First-principles data

## ZnMgSi2P4 in #82, with the lattice vectors of CdZnSi2P4
HSE06 results
theoretical VBM–CBM gap: 2.10 eV

## Mo5Ti in #10
LDA results
theoretical VBM–CBM gap: 0.00 eV

## Au2SrO4 in #88
HISS+SOC results
theoretical VBM–CBM gap: 4.15 eV

## LuNaSb2O6 in #146
HSE06 results
theoretical VBM–CBM gap: 3.22 eV

## PtTiSi in #216, at p = 2 GPa
DD-r2SCANH results
theoretical VBM–CBM gap: 1.42 eV

## LaNa2O6I in #148, (11-20)-plane biaxial strain: +2%, cell clamped out of plane
LDA results
theoretical VBM–CBM gap: 2.24 eV

## Zn3Cd4S6Se in #160
r2SCAN0 results
theoretical VBM–CBM gap: 2.70 eV

## ZnCd3SSe2Te in Cm, +3% uniaxial strain along [010]
HSE03 results
theoretical VBM–CBM gap: 1.30 eV

## Ni3FeZr8 in #89
BLYP results
theoretical VBM–CBM gap: 0.00 eV

## NbGaBa2O6 in #225
HSE06 results
theoretical VBM–CBM gap: 4.83 eV

## W4S3Se5 in #156, -1.2% (0001) biaxial strain
HSE06+D3(BJ) results
theoretical VBM–CBM gap: 1.14 eV

## Ag2Al2STeSe2 in C2
HSE06 results
theoretical VBM–CBM gap: 2.32 eV

## BaSWO6 in #143
HSE06 results
theoretical VBM–CBM gap: 4.67 eV

## Ga2InP2As in #119
rSCAN results
theoretical VBM–CBM gap: 1.18 eV

## Ga5InP5Sb in #156, with the lattice vectors of InGa5As5Sb
HISS results
theoretical VBM–CBM gap: 0.51 eV

## 9R-zinc(II) sulfide in #160
HSE06 results
theoretical VBM–CBM gap: 3.33 eV
experiment: ZnS (zincblende, F-43m): band gap 3.66 eV (300 K)

## LiAg2Si in Fm-3m
r2SCAN+rVV10 results
theoretical VBM–CBM gap: 0.00 eV

## Ba3SrH6Br2 in Cm
optPBE-vdW results
theoretical VBM–CBM gap: 2.39 eV

## Cd3Mg3Se5Te in #156, uniaxial strain ε = -0.8% along [0001]
DD-RSH-CAM results
theoretical VBM–CBM gap: 1.93 eV

## BiSb3STe5 in #6, uniaxial strain ε = +2.4% along [001]
rev-vdW-DF2 results
remark: doubtful: the gap is so narrow that the bands may be crossed or inverted
theoretical VBM–CBM gap: 0.11 eV

## Sn2LiI5 in #5, uniaxial [100] strain of +2%, laterally clamped
HSE06 results
theoretical VBM–CBM gap: 1.77 eV

## Mo6GeSi in #200
r²SCAN results
theoretical VBM–CBM gap: 0.00 eV

## Cu2Ni in #139, uniaxial [110] strain of -2.4%, laterally clamped
HSE06 results
theoretical VBM–CBM gap: 0.00 eV

## In4NSb3 in #8
HSE06 results
theoretical VBM–CBM gap: 0.00 eV